Computed values

Within SevenNet-0 (machine-learned potential), Sc3UCo6Ge2 (P3m1) is found to have a polycrystalline shear wave velocity of 1.915 km s⁻¹ and an elastic Debye temperature θD of 264.7 K. Within r²SCAN, BaSr2CaS4 (Cmmm) is found to have a polycrystalline shear wave velocity of 3.041 km s⁻¹ and an elastic Debye temperature θD of 331.3 K. Within PET-OMat-S (machine-learned potential), MgCdRh₈Zn₄Ge₂ (I4/mmm) is found to have a polycrystalline shear wave velocity of 2.750 km s⁻¹ and an elastic Debye temperature θD of 376.1 K. Within PET-OMat-S (machine-learned potential), Ba5SrPd4Cd4 (C2/m) is found to have a polycrystalline shear wave velocity of 1.445 km s⁻¹ and an elastic Debye temperature θD of 149.9 K.